DFT results

HSEsol run on CaNaClBr2 (Cmcm, no. 63), (1 0 0) slab, 4.1 Å film finished: CBM depth below vacuum = 2.49 eV
HSE12s run on Cd3Mg2S4Se (R3m, no. 160), (11-20) slab, 6.2 Å film finished: CBM depth below vacuum = 3.44 eV
LDA run on BaSe3 (Cmcm), (001) surface, 11.7 Å film finished: CBM depth below vacuum = 4.16 eV
r²SCAN run on GaIn3P2Sb2 (R3m, no. 160), (11-20) slab, 6.5 Å film finished: CBM depth below vacuum = 4.47 eV
LDA run on AgAlO2 (Pna21), (100) surface, 8.0 Å film finished: CBM depth below vacuum = 4.87 eV
r²SCAN run on double perovskite ZrLa2MgO6, (0 1 0) slab, 8.6 Å film finished: CBM depth below vacuum = 1.91 eV
WC run on AlIn2As3 (C2221, no. 20), (1 1 0) slab, 11.3 Å film finished: CBM depth below vacuum = 3.71 eV
WC run on Sn (P63/mmc, no. 194), (0001) slab, 3.8 Å film, hydrogen-capped finished: CBM depth below vacuum = 4.30 eV